Relaxed structures from a DFT study of the reaction CCl4(g) → CCl3* + Cl* (dissociative adsorption; CCl3 goes to the As atom and Cl to the Ga atom) at the two atoms of one dimer (bare Ga and bare As) on clean GaAs(001)-c(4×4)α

They can include metastable forms and reference structures, such as a clean host or a free molecule. Learned potentials proposed many of the starting structures, and made any amorphous part.

A slab (As35CCl4Ga27H12), relaxed in r2SCAN+rVV10 with the first 28 atoms held:
79
Lattice="11.2954 0 0 0 11.2954 0 0 0 27.5" pbc="T T F"
H 0.589 0.589 6
H 6.237 0.589 6
H 2.235 2.235 6
H 7.882 2.235 6
H 5.058 5.058 6
H 10.706 5.058 6
H 0.589 6.237 6
H 6.237 6.237 6
H 2.235 7.882 6
H 7.882 7.882 6
H 5.058 10.706 6
H 10.706 10.706 6
As 1.412 1.412 6.994
As 7.06 1.412 6.994
As 4.236 4.236 6.994
As 9.883 4.236 6.994
As 1.412 7.06 6.994
As 7.06 7.06 6.994
As 4.236 9.883 6.994
As 9.883 9.883 6.994
Ga 2.824 0 8.406
Ga 8.472 0 8.406
Ga 0 2.824 8.406
Ga 5.648 2.824 8.406
Ga 2.824 5.648 8.406
Ga 8.472 5.648 8.406
Ga 0 8.472 8.406
Ga 5.648 8.472 8.406
As 9.877 1.435 9.814
As 4.233 1.46 9.819
As 1.461 4.232 9.82
As 7.095 4.205 9.813
As 4.203 7.098 9.815
As 9.886 7.106 9.821
As 1.436 9.876 9.815
As 7.106 9.886 9.823
Ga 0.025 0.024 11.224
Ga 5.697 0.055 11.206
Ga 5.617 5.618 11.169
Ga 0.055 5.699 11.205
Ga 2.905 2.902 11.274
Ga 8.554 2.881 11.256
Ga 2.879 8.555 11.262
Ga 8.6 8.599 11.259
As 7.089 7.085 12.444
As 1.458 1.463 12.599
As 10.018 4.238 12.625
As 4.236 10.025 12.633
As 7.131 1.458 12.658
As 1.458 7.127 12.662
As 4.273 4.273 12.759
As 9.971 9.971 12.769
Ga 8.47 5.656 13.815
Ga 5.658 8.468 13.809
Ga 2.822 0.145 14.126
Ga 5.653 2.741 14.127
Ga 0.144 2.84 14.12
Ga 2.728 5.634 14.133
Ga 8.658 0.254 14.171
Ga 0.251 8.656 14.172
As 9.85 7.094 15.258
As 7.094 9.849 15.255
As 7.146 4.319 15.439
As 4.318 7.137 15.422
As 4.248 1.449 15.66
As 10.175 1.396 15.712
As 1.453 4.227 15.672
As 1.396 10.166 15.723
Ga 9.33 3.578 16.144
Ga 3.582 9.319 16.136
Ga 6.464 6.47 16.285
As 10.882 5.418 16.791
As 8.194 8.193 16.777
As 5.419 10.873 16.791
Cl 4.414 3.739 17.99
Cl 3.024 6.106 18.91
Cl 5.95 6.082 18.896
C 4.425 5.068 19.146
Cl 4.483 4.474 20.801

A slab (As35CCl4Ga27H12), relaxed in r2SCAN+rVV10 with the first 28 atoms held:
79
Lattice="11.2954 0 0 0 11.2954 0 0 0 27.5" pbc="T T F"
H 0.589 0.589 6
H 6.237 0.589 6
H 2.235 2.235 6
H 7.882 2.235 6
H 5.058 5.058 6
H 10.706 5.058 6
H 0.589 6.237 6
H 6.237 6.237 6
H 2.235 7.882 6
H 7.882 7.882 6
H 5.058 10.706 6
H 10.706 10.706 6
As 1.412 1.412 6.994
As 7.06 1.412 6.994
As 4.236 4.236 6.994
As 9.883 4.236 6.994
As 1.412 7.06 6.994
As 7.06 7.06 6.994
As 4.236 9.883 6.994
As 9.883 9.883 6.994
Ga 2.824 0 8.406
Ga 8.472 0 8.406
Ga 0 2.824 8.406
Ga 5.648 2.824 8.406
Ga 2.824 5.648 8.406
Ga 8.472 5.648 8.406
Ga 0 8.472 8.406
Ga 5.648 8.472 8.406
As 9.876 1.435 9.816
As 4.231 1.462 9.818
As 1.459 4.232 9.822
As 7.096 4.204 9.813
As 4.204 7.096 9.814
As 9.887 7.105 9.82
As 1.435 9.876 9.814
As 7.106 9.886 9.824
Ga 0.026 0.024 11.224
Ga 5.697 0.058 11.204
Ga 5.618 5.617 11.168
Ga 0.052 5.698 11.207
Ga 2.902 2.902 11.275
Ga 8.551 2.88 11.26
Ga 2.882 8.556 11.258
Ga 8.604 8.598 11.259
As 7.093 7.084 12.442
As 1.465 1.455 12.6
As 10.015 4.237 12.633
As 4.234 10.029 12.626
As 7.125 1.461 12.663
As 1.458 7.13 12.658
As 4.276 4.27 12.757
As 9.972 9.971 12.77
Ga 8.461 5.652 13.826
Ga 5.666 8.482 13.794
Ga 2.838 0.15 14.136
Ga 5.635 2.73 14.141
Ga 0.136 2.82 14.113
Ga 2.738 5.643 14.122
Ga 8.655 0.253 14.168
Ga 0.257 8.658 14.171
As 9.852 7.096 15.253
As 7.094 9.856 15.253
As 4.324 7.155 15.397
As 7.125 4.316 15.464
As 10.167 1.397 15.715
As 4.229 1.461 15.689
As 1.447 4.233 15.651
As 1.395 10.168 15.723
Ga 9.324 3.583 16.137
Ga 3.581 9.321 16.154
Ga 6.466 6.493 16.261
As 10.881 5.419 16.786
As 8.198 8.199 16.771
As 5.42 10.879 16.796
Cl 3.298 5.056 18.181
Cl 5.94 6.034 18.982
Cl 3.587 7.724 19.293
C 4.158 6.047 19.36
Cl 3.961 5.412 20.99

A slab (As35CCl4Ga27H12), relaxed in r2SCAN+rVV10 with the first 28 atoms held:
79
Lattice="11.2954 0 0 0 11.2954 0 0 0 27.5" pbc="T T F"
H 0.589 0.589 6
H 6.237 0.589 6
H 2.235 2.235 6
H 7.882 2.235 6
H 5.058 5.058 6
H 10.706 5.058 6
H 0.589 6.237 6
H 6.237 6.237 6
H 2.235 7.882 6
H 7.882 7.882 6
H 5.058 10.706 6
H 10.706 10.706 6
As 1.412 1.412 6.994
As 7.06 1.412 6.994
As 4.236 4.236 6.994
As 9.883 4.236 6.994
As 1.412 7.06 6.994
As 7.06 7.06 6.994
As 4.236 9.883 6.994
As 9.883 9.883 6.994
Ga 2.824 0 8.406
Ga 8.472 0 8.406
Ga 0 2.824 8.406
Ga 5.648 2.824 8.406
Ga 2.824 5.648 8.406
Ga 8.472 5.648 8.406
Ga 0 8.472 8.406
Ga 5.648 8.472 8.406
As 9.877 1.435 9.815
As 4.232 1.46 9.82
As 1.46 4.232 9.82
As 7.097 4.204 9.814
As 4.204 7.097 9.814
As 9.885 7.106 9.822
As 1.435 9.877 9.815
As 7.106 9.885 9.822
Ga 0.028 0.027 11.226
Ga 5.698 0.054 11.204
Ga 5.617 5.617 11.168
Ga 0.054 5.698 11.204
Ga 2.902 2.903 11.274
Ga 8.555 2.88 11.259
Ga 2.881 8.555 11.259
Ga 8.6 8.599 11.261
As 7.086 7.086 12.446
As 1.463 1.463 12.603
As 10.024 4.234 12.63
As 4.234 10.025 12.63
As 7.127 1.458 12.659
As 1.459 7.127 12.658
As 4.273 4.273 12.758
As 9.972 9.972 12.769
Ga 8.472 5.653 13.811
Ga 5.654 8.473 13.81
Ga 2.839 0.156 14.131
Ga 5.637 2.728 14.13
Ga 0.156 2.84 14.131
Ga 2.728 5.636 14.13
Ga 8.659 0.257 14.168
Ga 0.258 8.659 14.167
As 9.853 7.096 15.25
As 7.096 9.851 15.252
As 7.138 4.312 15.437
As 4.313 7.138 15.434
As 10.172 1.399 15.715
As 4.235 1.466 15.686
As 1.465 4.234 15.686
As 1.399 10.172 15.715
Ga 9.328 3.583 16.14
Ga 3.583 9.327 16.14
Ga 6.482 6.482 16.243
As 10.878 5.421 16.79
As 8.204 8.2 16.77
As 5.42 10.878 16.79
Cl 5.536 5.513 18.788
Cl 5.98 8.227 19.712
Cl 8.096 6.253 19.926
C 6.356 6.53 20.03
Cl 5.755 6.058 21.617
